Computed values

At the DFT-PBEsol level, ordered Hf0.5Ti0.5 (100) [C2] (14.4 Å thick) shows an E_surf of 2.2 J m-2.

At the MACE-MPA-0 (machine-learned potential) level, Hf2InC MAX phase (10-10) [P6_3/mmc] (11.5 Å thick) shows an E_surf of 2.1 J m-2.

According to DFT-PBE, the (111) surface of Co3Au [Pm-3m] (8.4 Å film) (remark: doubtful: it includes the strain energy of another functional's geometry) has an E_surf of 1.4 J m-2.

At the PET-MAD-S 1.6 (machine-learned potential) level, the (111) surface of fcc Ir [Fm-3m] (6.7 Å film) shows an E_surf of 2.5 J m-2.

At the DFT-PBEsol level, LiPd (11-20) [P-6m2] (5.5 Å thick) shows an E_surf of 1.4 J m-2.

According to CHGNet 0.3.0 (machine-learned potential), the (001) surface of Cu [Fm-3m] (3.6 Å film) has an E_surf of 1.1 J m-2. When Cu (Fm-3m) is measured, the mean surface energy is 1.78 J/m².

At the DFT-PBEsol level, beta-HgS (110) (8.4 Å thick) shows an E_surf of 0.2 J m-2.

According to SevenNet-0 (machine-learned potential), the (0001) surface of KMo3Te3 [P63/m] (11.4 Å film) has an E_surf of 0.5 J m-2.

According to DFT-PBE, ordered Mg0.5Cd0.25Zn0.25O (11-20) [P3m1] (5.0 Å thick) has an E_surf of 1.0 J m-2.

At the DFT (LDA) level, MnP-type CoAs (001) (11.7 Å thick) (remark: doubtful: it includes the strain energy of another functional's geometry) shows an E_surf of 1.6 J m-2.

At the DFT-PBE level, the (010) surface of TaW [Cmmm] (11.4 Å film) (remark: doubtful: it includes the strain energy of another functional's geometry) shows an E_surf of 2.8 J m-2.

According to DFT-PBE, the (010) surface of Na2MnCl4 [Pbam] (12.0 Å film) has an E_surf of 0.2 J m-2.

According to PET-MAD-S 1.6 (machine-learned potential), triclinic RuP4 (010) (13.2 Å thick) has an E_surf of 1.6 J m-2.

According to DFT-PBEsol, ordered Ga0.5Al0.5N (11-20) [P3m1] (6.3 Å thick) has an E_surf of 2.1 J m-2.

At the DFT-PBE level, the (010) surface of ZrTi7N4 [Amm2] (3.5 Å film) shows an E_surf of 2.2 J m-2.

At the DFT (LDA) level, the (111) surface of In [Im-3m] (10.7 Å film) (remark: doubtful: it includes the strain energy of another functional's geometry) shows an E_surf of 0.5 J m-2. Experiment gives In (I4/mmm) a mean surface energy of 0.63 J/m² (generally measured just below melting point).

According to Stillinger-Weber (force field), the (110) facet of sphalerite (ZnS) (7.6 Å thick) has an E_surf of 1.2 J m-2.

At the PET-OMat-S (machine-learned potential) level, alpha-Fe (001) (12.6 Å thick) shows an E_surf of 2.7 J m-2. In experiments on Fe (α (bcc), Im-3m), the mean surface energy is 2.2 J/m².

At the rVV10 level, the (110) facet of rutile (TiO2) (6.4 Å thick) (remark: doubtful: it includes the strain energy of another functional's geometry) shows an E_surf of 0.6 J m-2. When TiO2 (rutile, P42/mnm) is measured, the mean surface energy is 2.2 J/m² (calorimetry).

According to DFT-PBEsol, monoclinic Nb6C5 (110) [C2/m] (4.5 Å thick) has an E_surf of 3.1 J m-2.

At the WC level, rock-salt CsCl (110) (17.5 Å thick) shows an E_surf of 0.2 J m-2.

At the DFT-PBEsol level, PdPb2Sn2 (100) [P2/c] (18.1 Å thick) (remark: doubtful: it includes the strain energy of another functional's geometry) shows an E_surf of 0.3 J m-2.

At the PET-MAD-S 1.6 (machine-learned potential) level, PdSeS (010) [Pca2_1] (17.1 Å thick) shows an E_surf of 0.7 J m-2.

At the DFT-PBE level, the (11-20) facet of niccolite (NiAs) (3.6 Å thick) shows an E_surf of 0.5 J m-2.

According to DFT (LDA), ordered Cd0.5Hg0.5Te (11-20) [P3m1] (11.5 Å thick) (remark: doubtful: it includes the strain energy of another functional's geometry) has an E_surf of 0.3 J m-2.

According to DFT-PBE, CoCu (100) [C2/m] (8.2 Å thick) has an E_surf of 1.5 J m-2.

At the PET-MAD-S 1.6 (machine-learned potential) level, TaGeSi (0001) [P3_212] (4.4 Å thick) shows an E_surf of 2.0 J m-2.

According to DFT-PBE, Na2LiTe3 (100) [Cmcm] (7.0 Å thick) (remark: doubtful: it includes the strain energy of another functional's geometry) has an E_surf of 0.3 J m-2.

At the CHGNet 0.3.0+D3(BJ) (machine-learned potential) level, the (0001) surface of corundum-type In2O3 [R-3c] (7.4 Å film) shows an E_surf of 1.1 J m-2.

At the PET-OMat-S (machine-learned potential) level, HfNb3Ti2C6 (100) [C2/m] (19.9 Å thick) shows an E_surf of 1.5 J m-2.

At the DFT (LDA) level, 2H-AlN (10-10) (21.4 Å thick) shows an E_surf of 2.5 J m-2.

According to DFT-PBEsol, BeCo2Si (110) [Fm-3m] (3.8 Å thick) has an E_surf of 2.8 J m-2.